DFT results

Crystal & Space group & System & Method & Remark & Result \\
\hline
GaBNP & Pmc21 & -3.6% uniaxial strain along [100], other dimensions held & HSE06 & - & theoretical minimum direct energy gap 1.478 eV \\
monoclinic AgBTe$_{2}$ & C2/m & - & r2SCAN & - & density of states within about 0.2 eV of the Fermi energy 0.284 states/eV per atom \\
tetragonal Sc$_{2}$ZrAlN (scandium zirconium aluminum nitride) & P4/mmm & - & PBEsol & - & c$_{33}$ 289.6 GPa; c$_{44}$ 83.06 GPa; isotropically averaged Drude plasma energy 3.759 eV; ħω_p,ab 3.565 eV; Drude plasma frequency for light polarized along c 4.119 eV; direction-averaged ρλ 15.48 10⁻¹⁶ Ω m² \\
tetragonal Li$_{2}$CdSiTe$_{4}$ & I-42m & - & PET-OMAD-S+D3(BJ) (machine-learned potential) & - & isotropic shear modulus μ (Hill approximation) 10.61 GPa; Hill Young's modulus E$_{H}$ 28.76 GPa; c$_{11}$ 45.10 GPa; c$_{12}$ 31.40 GPa; c$_{13}$ 26.29 GPa; c$_{33}$ 41.64 GPa \\
rhombohedral Lu$_{2}$C$_{3}$N$_{6}$ & R-3c & [1-100] axis strained by +1.6%, remaining dimensions unchanged & HSE06 & - & theoretical minimum direct energy gap 5.506 eV \\
cubic In$_{4}$SbBi$_{3}$ & P-43m & - & rSCAN & - & formation energy -0.1 eV/atom \\
wurtzite SiGe & P63mc & at 1 GPa & r2SCAN & - & lowest zone-center optical phonon frequency (negative if imaginary) 76.18 cm⁻¹ \\
cubic Sr$_{2}$RuInO$_{6}$ (strontium ruthenium indium oxide) & Fm-3m & in the unit cell of Sr$_{2}$RuAlO$_{6}$ & PBEsol+DMFT & - & theoretical band gap E$_{g}$ 1.1 eV \\
BC8 Si & - & (001)-plane biaxial strain: -2% & PBEsol & - & strain energy per atom 8.822 meV per atom; direction-averaged in-plane stress σ$_{ip}$ (positive for tension) -4.043 GPa \\
FrPdS2 & Cmcm & - & HSE06 & - & density of states within about 0.2 eV of the Fermi energy 0.632 states/eV per atom \\
rhombohedral Sc$_{4}$Ir$_{2}$Au intermetallic & R-3m & - & HISS & - & theoretical band gap E$_{g}$ 0.0 eV \\
tetragonal Ru$_{2}$NiPdP$_{2}$ (ruthenium nickel palladium phosphide) & P-4m2 & - & PBEsol+DMFT & - & maximum long-time d-shell magnetic moment in the paramagnetic phase 0.103 μ_B; largest instantaneous d-shell magnetic moment 1.474 μ_B; quasiparticle mass renormalisation 1.175 \\
Cd7S6Se & R3m & - & PBEsol & - & orientationally averaged effective hole mass (harmonic average) 0.342 m_0; isotropic shear modulus μ (Hill approximation) 17.27 GPa; Hill Young's modulus E$_{H}$ 47.27 GPa; c$_{11}$ 88.70 GPa; c$_{12}$ 48.02 GPa \\
tetragonal EuPdGe$_{3}$ (europium palladium germanide) & I4mm & in the unit cell of EuNiGe$_{3}$ & N12 & - & magnetic moment 1.4 μB per atom \\
ScGaAlN3 & I4mm & -0.8% uniaxial strain along [001] & r2SCAN & - & average strain perpendicular to the loading direction 0.261 % \\
orthorhombic Zn$_{2}$GeO$_{4}$ & Imma & - & LDA & doubtful: it includes the strain energy of another functional's geometry & formation energy -1.9 eV/atom \\
tetragonal Ag$_{2}$Pd$_{3}$Zn intermetallic & P4/mmm & - & PBEsol & - & density of states within about 0.2 eV of the Fermi energy 0.315 states/eV per atom; isotropic shear modulus μ (Hill approximation) 47.49 GPa; Hill Young's modulus E$_{H}$ 129.5 GPa; c$_{11}$ 209.5 GPa; c$_{12}$ 111.7 GPa; c$_{13}$ 150.4 GPa \\
orthorhombic InAlPAs & Pmm2 & - & PET-MAD-S 1.6 (machine-learned potential) & - & lowest zone-center optical phonon frequency (negative if imaginary) 51.13 cm⁻¹ \\
tetragonal Cs$_{2}$SeI$_{4}$ & I4/mmm & - & r2SCAN & - & lowest zone-center optical phonon frequency (negative if imaginary) 15.42 cm⁻¹ \\
trigonal Pb$_{4}$Cd$_{2}$Se$_{5}$Te & P-3m1 & (0001)-plane biaxial strain: -0.75% & r2SCAN+SOC & - & strain energy per atom 0.802 meV per atom; direction-averaged in-plane stress σ$_{ip}$ (positive for tension) -0.617 GPa \\
orthorhombic Ga$_{2}$SSe$_{2}$ & Imm2 & (001)-plane biaxial strain: +1% & M06 & - & theoretical band gap E$_{g}$ 3.0 eV \\
Ti2PdAl3 & R-3m & - & r2SCAN-L & - & formation energy -0.6 eV/atom \\
Nb3Ru4Cu & I4/mmm & - & MS-B86bl & doubtful: it includes the strain energy of another functional's geometry & formation energy -0.3 eV/atom \\
monoclinic CaY$_{3}$Pt$_{4}$Cd$_{2}$ intermetallic & C2 & - & HSE06 & - & V/N 22 A^3/atom \\